Simulation summary

[the study of a defect in HSE06 (on r2SCAN+rVV10's structures)] BiSb3Se6 in Pmc21, #26, H interstitial: HSE06 donor charge transition level below the conduction band minimum = 0.39 eV, acceptor transition level of the defect above the valence band maximum (HSE06) = 1.00 eV, deepest defect level from the nearest band edge (HSE06) = 0.39 eV
[a hydrogen-like model (on r2SCAN's band mass)] Al2HgS4 in Fd-3m, #227, H interstitial: HSE06 donor charge transition level below the conduction band minimum = 0.01 eV, deepest defect level from the nearest band edge (HSE06) = 0.01 eV